{"compound": "AuBaSr", "space_group": "P2/m, no. 10", "method": "hybrid DFT (HSE06)", "calculated energy band gap [eV]": 0.00}
{"compound": "Al6CuRu", "space_group": "Cmmm, no. 65", "method": "DFT (r2SCAN)", "calculated energy band gap [eV]": 0.00}
{"compound": "paramontroseite VO2", "space_group": "Pnma", "method": "HISS", "remark": "doubtful", "calculated energy band gap [eV]": 2.35, "experiment": "VO2 (phase not stated): band gap 0.6 eV (insulating phase)"}
{"compound": "In2AlGaN3As", "space_group": "Pm", "method": "HSE12s", "calculated energy band gap [eV]": 0.00}